Pb2SnS3, (100) slab, parent-cubic {110} orientation, thickness of about 8 Å, with replacement of the outermost lead by cadmium by HISS+SOC => electron affinity (EA) 3.90 eV
monoclinic ordered AgTe0.5S1.5 (space group Cc), selenium replacing sulfur (site 3 of 3), dopant: Se, 16.7% by DD-RSH-CAM (remark: doubtful: the step to a band edge, which was taken from another method's bands, may not hold here) => calculated widest band gap in the vicinity of the Fermi level 2.721 eV, calculated ε(lowest unoccupied) − ε(highest occupied) 2.721 eV
cubic Mo6PtGa (space group Pm-3), neutral molybdenum vacancy, 32-atom supercell by GGA-PBEsol => DOS within ~0.4 eV of EF 0.764 states/eV per atom
Fe2Al (space group I41/amd), (110) surface, 6.3 Å film by HISS => vacuum work function 4.09 eV
rhombohedral NbMo6 (space group R-3m), (0001) facet, d_slab = 12.7 Å by SCAN+rVV10 (remark: doubtful: it includes the strain energy of another functional's geometry) => surface energy σ 3.70 J m⁻²
monoclinic Cu2SnTe3 (space group Cm), sulfur replacing tellurium (next to 3 Cu and 1 Sn), 1/15 substitution by r²SCAN => a 7.430 Å, unit-cell parameter b 12.88 Å, c 4.327 Å, mean dopant-site bond length (CN = 4) 2.343 Å, ΔV_atom/V_atom -2.284 %
cubic Cs2NaCrF6 (space group Fm-3m), neutral cesium vacancy, 40-atom supercell by r²SCAN => avg. 1NN radial relaxation around the defect (+ outward, − inward) 0.032 Å, maximum atomic displacement in the host lattice 0.201 Å
triclinic CaHf5Al2N2 (space group P-1), long dopant–dopant distance by TPSS => DOS within ~0.4 eV of EF 0.570 states/eV per atom
tetragonal OsAl2B2 (space group P4/mbm) by GGA-PBEsol => DOS within ~0.4 eV of EF 0.248 states/eV per atom
Ti2Co3Al3 (space group P4mm), Si substituting for Al (12-fold site), 1 in 12 by r2SCAN+SOC => DOS within ~0.4 eV of EF 0.574 states/eV per atom
Pb2RuBiO6, (001) slab, thickness ≈ 8 Å, indices referred to the ordered cell by r²SCAN (remark: not the ground state) => electron affinity (EA) 4.02 eV
monoclinic CdSn2O2Br2 (space group C2/m) by HSE12s => calculated minimum direct energy gap 2.853 eV